DFT results

| formula | symmetry | system | method | result |
|---|---|---|---|---|
| AuCu3Sn4 | P-6m2, no. 187 | +3.6% shear strain between [1-100] and [0001] | PBEsol | DOS within ~0.4 eV of EF 0.342 states/eV per atom; strain-induced change in total energy 3.644 meV/atom; τ 1.711 GPa |
| HfGe2SiO8 | Cmmm | +2.4% uniaxial strain along [010] | PBE | hole effective mass (harmonic mean over directions) 1.870 m₀ |
| Co2IrRh | R-3m, no. 166 | - | PBEsol | DOS within ~0.2 eV of EF 1.482 states/eV per atom; avg. Fermi velocity vF 3.400 10⁵ m/s; spin polarization around the Fermi energy -17.43 %; largest on-site spin moment 1.714 μB |
| P4Si2Sr3 | C2/c, no. 15 | - | PBEsol | K0 52 GPa |